ScSbSeTe2, two-dimensional crystal, +1% equibiaxial in-plane strain / GGA-PBEsol (remark: without LO-TO splitting) / highest-frequency Γ mode without LO–TO splitting 246 cm-1